Simulation summary

r2SCAN gives nickel diffusion via vacancies in vanadium aluminum carbide (P63/mmc) (on the Al sublattice, in a pair with one Al vacancy) a magnetic moment of Ni in the lowest-energy state of 0 μ_B, a relaxation volume Ω_rel of the lowest-energy state of -3.0 Å³, a shortest Ni–V interatomic distance in the most stable configuration of 2.72 Å and a shortest Ni–Al interatomic distance in the most stable configuration of 2.76 Å.